Simulation summary

According to r2SCAN+rVV10, a film of La2Si2O7(011) on BaSrTi2O6(100) [perovskite (110)] has an interface separation energy of 0.950 J m⁻², a closest atomic contact across the interface of 2.29 Å and a dipole-induced potential shift at the interface of -1.45 eV.
At the r2SCAN+rVV10 with HSE06 band edges level, Fm-3m Ag(100) on Fm-3m BaO(100), fit 2 (remark: this method failed a lab check: a barrier's change between two metals on one substrate) shows an n-type Schottky barrier height of 1.22 eV and a p-type Schottky barrier height of 2.01 eV.
At the r2SCAN+rVV10 level, P63mc CdS(10-10) on Fm-3m CaO(100) shows an interface separation energy of 0.651 J m⁻², a closest atomic contact across the interface of 2.26 Å and a dipole-induced potential shift at the interface of 1.93 eV.
According to r2SCAN+rVV10 with HSE06 band edges, Fm-3m RbCl(100) on Pnma SrGd2O4(001) (remark: 4f levels left out) has a valence band offset (RbCl relative to SrGd2O4) of -1.66 eV and a conduction band offset (RbCl relative to SrGd2O4) of -0.455 eV.
At the GGA-PBEsol level, the vanadium chromium carbide VCr2C2 in Cmcm shows a compression modulus of 317 GPa.
According to r2SCAN+rVV10 with HSE06 band edges, SrS(100) grown on SiC(110) (F-43m) has a valence band offset (SrS relative to SiC) of -0.578 eV and a conduction band offset (SrS relative to SiC) of 0.615 eV.
According to r2SCAN+rVV10 with HSE06 band edges, AlPO4(10-10) grown on AlGaN2(100) [wurtzite (11-20)] has a valence band offset (AlPO4 relative to AlGaN2) of -3.93 eV and a conduction band offset (AlPO4 relative to AlGaN2) of -0.474 eV.
According to r2SCAN+rVV10, Ta(110) on YAlO3(001) (orthorhombic perovskite structure) has a vertical distance across the interface of 1.62 Å.